Simulation summary

## bare (100)-oriented copper surface, ordered monolayer of the carboxylic acid C7H6O2 (R-COOH → RCOO* + ½ H2, R = phenyl), molecules packed at 5.26 per nm², 2 to a cell
optB88-vdW on rev-vdW-DF2 geometries results
remark: this kind of calculation missed its lab check; such changes were mostly too negative; noisy by about 0.05 eV
change in work function on coating: -1.25 eV

## OH-terminated α-Al2O3(0001) with a bridging OH density of 15.3 nm⁻², ordered monolayer of the silanetriol C18H40O3Si (O-H* + R-Si(OH)3 → O-Si(OH)2R* + H2O, R = octadecyl), molecules packed at 3.41 per nm², 2 to a cell
BEEF-vdW on rev-vdW-DF2 geometries results
remark: this kind of calculation missed its lab check; such changes were mostly too negative; the silanes aren't cross-linked
change in work function on coating (the step in the vacuum level, with no band bending): 1.01 eV

## bare (110)-oriented tungsten surface, ordered monolayer of the amine C10H6F17N (R-NH2 → RNH2*, R = 1H,1H,2H,2H-perfluorodecyl), molecules packed at 2.36 per nm², 1 to a cell
rev-vdW-DF2 results
remark: this kind of calculation missed its lab check; such changes were mostly too negative
change in work function on coating: -1.29 eV

## pristine m-HfO2(001), ordered monolayer of the thiol C2H6S (R-SH → RS* + H*, R = ethyl, H* on a surface anion), molecules packed at 2.53 per nm², 2 to a cell
optB88-vdW on rev-vdW-DF2 geometries results
remark: this kind of calculation missed its lab check; such changes were mostly too negative
change in work function on coating (the step in the vacuum level, with no band bending): -0.88 eV

## bare (110)-oriented molybdenum surface, ordered monolayer of the carboxylic acid C3H6O2 (R-COOH → RCOO* + ½ H2, R = ethyl), molecules packed at 3.58 per nm², 1 to a cell
BEEF-vdW on rev-vdW-DF2 geometries results
remark: this kind of calculation missed its lab check; such changes were mostly too negative; a carboxylate has bent over, and binds through its carbon too
change in work function on coating: -0.76 eV